DFT results

According to DFT (PBE), Na2Au2PbGe [Cm] (+1.5% biaxial strain in the (001) plane) has a DOS within ~0.2 eV of EF of 0.282 states/eV per atom, an elastic strain energy of 1.917 meV per atom and an average of the two in-plane principal stresses (tension taken as positive) of 0.822 GPa.

At the r2SCAN meta-GGA level, rock-salt LiCl [Fm-3m] (+1% biaxial strain in the (001) plane) (remark: doubtful) shows a wavenumber of the lowest-lying optical phonon at the Brillouin zone centre (negative if imaginary) of 149.4 cm^-1.